Q: What does r2SCAN+rVV10 give for magnesium cadmium zinc telluride (MgCd2ZnTe4) [I-42m, No. 121]?
A: The formation enthalpy is -0.64 eV atom⁻¹.